DFT results

formula; symmetry; system; functional; result
(NO₂)NO₂Cl₂F₄; Pm, no. 6; -; the Bethe-Salpeter equation (on r2SCAN's bands); "binding energy of the lowest singlet exciton by the Bethe-Salpeter equation 4.526 eV; height of the first bright exciton above the lowest singlet 3258 meV; total oscillator strength of the first bright exciton 0.10 per nm³; best-polarised oscillator strength of the first bright exciton 0.3 per nm³; splitting between the lowest singlet and triplet excitons 1184.6 meV"
Cs4AgCl3; P4/mmm; -; the Bethe-Salpeter equation (on r2SCAN's bands); "binding energy of the lowest singlet exciton by the Bethe-Salpeter equation 0.775 eV; height of the first bright exciton above the lowest singlet 0.000 meV; separation of the lowest singlet from the first that isn't dark 0.000 meV; total oscillator strength of the first bright exciton 1.53 per nm³; best-polarised oscillator strength of the first bright exciton 4.6 per nm³; height of the lowest singlet exciton above the lowest triplet 497.2 meV"
NbO2F; Pma2; -; the Bethe-Salpeter equation (on r2SCAN's bands); "binding energy of the lowest singlet exciton by the Bethe-Salpeter equation 0.570 eV; height of the first bright exciton above the lowest singlet 345 meV; total oscillator strength of the first bright exciton 2.23 per nm³; best-polarised oscillator strength of the first bright exciton 6.7 per nm³; height of the lowest singlet exciton above the lowest triplet 6.6 meV"
spinel disodium tungstate; -; gap: G0W0; the Bethe-Salpeter equation (on r2SCAN's bands); "binding energy of the lowest singlet exciton by the Bethe-Salpeter equation 2.991 eV; height of the first bright exciton above the lowest singlet 281 meV; separation of the lowest singlet from the first that isn't dark 281 meV; total oscillator strength of the first bright exciton 1.27 per nm³; best-polarised oscillator strength of the first bright exciton 1.3 per nm³; height of the lowest singlet exciton above the lowest triplet 521.7 meV"